First-principles data

[PBEsol on HSE06 geometries] c-indium oxide, Fe_In, charge +1, spin 2, on the In site with 6 O at a mean 2.19 Å, about C2 symmetry, nucleus: In with 6 O at 2.12 to 2.39 Å, 3.85 Å from the atom with the most spin, mean of 2 alike (remark: the isotropic part lacks core polarization): ¹¹⁵In isotropic hyperfine constant = 3.42 MHz, ¹¹⁵In dipolar hyperfine coupling T (A∥ = A_iso + 2T) = 0.92 MHz